Calculated properties

TaN (space group P-62m), vacancy-mediated migration of lanthanum, Ta sublattice, paired with V_Ta, rich limits at the elemental references or the onset of spontaneous vacancy formation, other compounds not considered / DFT (r2SCAN) (remark: this method missed its lab check; may not be converged with the cell's size; a structure wasn't relaxed in its final electronic state; diffusion in real samples may be far faster) / activation energy of diffusion with equilibrium vacancies (Ta-rich): 7.53 eV / activation energy of diffusion with equilibrium vacancies (N-rich): 4.83 eV
Ni2Al3 (space group P-3m1), vacancy-mediated migration of rhenium, Ni sublattice, paired with V_Ni, rich limits at the elemental references or the onset of spontaneous vacancy formation, other compounds not considered / PBEsol on r2SCAN geometries (remark: the same calculation in r2SCAN missed its lab check; diffusion in real samples may be far faster) / activation energy of diffusion with equilibrium vacancies (Ni-rich): 4.21 eV / activation energy of diffusion with equilibrium vacancies (Al-rich): 2.66 eV
RuAl (space group Pm-3m), vacancy-mediated migration of iridium, Al sublattice, paired with V_Al, rich limits at the elemental references or the onset of spontaneous vacancy formation, other compounds not considered / optB86b-vdW on r2SCAN geometries (remark: the same calculation in r2SCAN missed its lab check; an upper bound; the vacancy wasn't relaxed in its final electronic state; diffusion in real samples may be far faster) / activation energy of diffusion with equilibrium vacancies (Ru-rich): 5.26 eV / activation energy of diffusion with equilibrium vacancies (Al-rich): 6.52 eV
Ni3Si (space group Pm-3m), vacancy-mediated migration of rhenium, Ni sublattice, paired with V_Ni, rich limits at the elemental references or the onset of spontaneous vacancy formation, other compounds not considered / RPBE on r2SCAN geometries (remark: the same calculation in r2SCAN missed its lab check; diffusion in real samples may be far faster) / activation energy of diffusion with equilibrium vacancies (Ni-rich): 2.31 eV / activation energy of diffusion with equilibrium vacancies (Si-rich): 1.74 eV